Simulation summary

Crystal; Case; Functional; Remark; Closest bonding distance of adsorbate Mo to surface O [Å]; Closest H···F hydrogen-bonding contact, surface O-H as donor [Å]; Maximum adsorption-induced Mo–F bond length change [Å]
adsorbed MoF6 on hydroxylated alpha-Al2O3(0001), 15.3 bridging OH/nm²; intact molecule, surface coverage 0.73 nm^-2; r2SCAN+rVV10; a bond of the surface opens; 1.95; 1.77; 0.100